DFT results

| Formula | Space group | Case | lab value | Theory | Remark | Result |
|---|---|---|---|---|---|---|
| Ti8N3O | C2/m | C substituting for N (site 1 of 2), 1 in 9 | - | PBEsol | - | average DOS within approximately ±0.4 eV of the Fermi level 0.764 states/eV per atom |
| CaZnGe | P63/mmc | (11-20) surface, 6.4 Å film | - | vdW-DF3-opt1 | doubtful | average DOS within approximately ±0.2 eV of the Fermi level 0.514 states/eV per atom |
| Y4AgIn intermetallic | P4/mmm, no. 123 | Pd incorporated on the Ag sublattice (Pd_Ag), sublattice concentration 1/4 | - | PBEsol | - | substitution energy -0.9 eV |
| KFeTi2O6 (potassium iron titanium oxide) | C2/c, no. 15 | S incorporated on the O sublattice (S_O) (site 3 of 3), sublattice concentration 1/24 | - | r²SCAN | not the ground state | substitution energy 2.9 eV |
| yttrium pentaphosphide (001) surface | P21/m, no. 11 | t_film = 10.3 Å | - | PET-OMat-S+D3(BJ) (machine-learned potential) | - | surface energy γ 1.6 J/m² |
| Hf2Ti2SnS10 (hafnium titanium tin sulfide) | - | ultrathin sheet | - | HISS | - | conduction band minimum below the vacuum level 5.4 eV |
| Sc4In2O (scandium indium oxide) | I4/mmm, no. 139 | (001) surface plane, t_film = 7.5 Å | - | r2SCAN+D3(BJ)-ATM | - | calculated band gap E_g 0.0 eV |
| wurtzite magnesium telluride | P63mc, no. 186 | Li incorporated on the Mg sublattice (Li_Mg), 25% Li-doped | - | PBEsol+D3(BJ) | doubtful | net spin magnetic moment per cell 0.437 Bohr magnetons; highest spin magnetic moment among all atomic sites 0.147 Bohr magnetons |
| Hg3Zn4Te7 (mercury zinc telluride) | P1, no. 1 | - | - | HSE06 | - | calculated widest gap in the density of states around E_F 1.030 eV; calculated gap between the highest occupied and lowest unoccupied levels 1.030 eV |
| Hg7STe6 | I-4m2, no. 119 | neutral Hg monovacancy (V_Hg) (site 1 of 4), supercell of 28 atoms | - | r2SCAN+rVV10 | doubtful: the moment doesn't fit the electron count, so bands are partly filled on this k-mesh | net spin magnetic moment per cell 0.502 Bohr magnetons; highest spin magnetic moment among all atomic sites 0.069 Bohr magnetons |
| B2 AlIr | - | Ga incorporated on the Ir sublattice (Ga_Ir), sublattice concentration 1/16 | - | PBEsol | - | substitution energy 2.5 eV |
| lead monoselenide | P63/mmc, no. 194 | - | PbSe (Fm-3m): shear modulus = 25.3 GPa (300 K, ultrasonic pulse-echo), Young's modulus = 65.2 GPa (300 K, ultrasonic pulse-echo) | PBEsol | - | G_VRH 23.60 GPa; isotropic Young's modulus in the Voigt–Reuss–Hill (VRH) scheme 61.50 GPa; elastic constant C11 66.45 GPa; elastic constant C12 37.52 GPa; elastic constant C13 42.99 GPa; elastic constant C33 98.43 GPa |
| ordered Mo0.75W0.25S2 | Imm2, no. 44 | - | - | rVV10 | - | enthalpy of formation -1.0 eV/atom |
| KZrF5 | Immm | - | - | HSE06 | - | lattice parameter a 4.184 angstrom; cell length b 7.551 angstrom; unit-cell edge length c 9.149 angstrom |
| BaPd6Ge4 (barium palladium germanide) | P-6m2, no. 187 | neutral Ge monovacancy (V_Ge) (9-fold site), 33-atom supercell, referenced to the pure elements | - | optB88-vdW | doubtful: it includes the strain energy of another functional's geometry | energy of formation 1.3 eV |
| BaTbAgTe3 (barium terbium silver telluride) | Cmcm, no. 63 | - | - | revPBE0 | not the ground state | calculated widest gap in the density of states around E_F 2.333 eV; calculated gap between the highest occupied and lowest unoccupied levels 2.333 eV; highest spin magnetic moment among all atomic sites 6.010 Bohr magnetons |